Computed values

Formula; Space group; Case; Theory; Remark; Result
intermetallic IrAl; Pm-3m; Al vacancy (V_Al) diffusion, matrix self-diffusion; RPBE on r²SCAN geometries; "not checked against measurements; an upper bound; activation energies built on it missed their lab check"; activation energy for migration in three dimensions 2.18 eV
diffusion of the pair of substitutional Ru and a vacancy on Ti sites in bulk C54 TiSi2; -; -; RPBE; not checked against measurements; activation barrier for migration 3.90 eV
diffusion of the pair of substitutional Ta and a vacancy on Al sites along the (211) twin boundary in θ-CuAl2; -; -; GGA-PBEsol; "not checked against measurements; a lower path may exist"; "ΔEm ([01-1]) 1.41 eV; in-plane diffusion barrier normal to [01-1] 1.41 eV; lowest activation energy for migration along the boundary minus that in the bulk -0.06 eV; migration barrier in the easiest direction minus the bulk's, plus the segregation energy -0.52 eV"
TaN; P-62m; In migration by the vacancy mechanism, on Ta's site, paired with a vacancy of Ta; RPBE on r²SCAN geometries; "not checked against measurements; activation energies built on it missed their lab check"; "barrier to migration parallel to the (001) plane 4.20 eV; upper bound on the migration barrier for three-dimensional diffusion 5.76 eV; peak energy of the highest impurity–vacancy exchange step, measured from the most strongly bound impurity–vacancy pair 0.57 eV"
diffusion of the pair of substitutional W and a vacancy on Ni sites along the (110) twin boundary in MnP-type NiSi; -; -; GGA-PBEsol; not checked against measurements; "ΔEm ([001]) 2.29 eV; ΔEm ([1-10]) 2.29 eV; lowest activation energy for migration along the boundary minus that in the bulk 0.26 eV; migration barrier in the easiest direction minus the bulk's, plus the segregation energy -0.66 eV"
molybdenum disilicide (MoSi2); I4/mmm; Ga interstitial migration; PBEsol on r²SCAN geometries; not checked against measurements; "barrier to migration parallel to the (001) plane 0.43 eV; activation energy for migration in three dimensions 2.87 eV"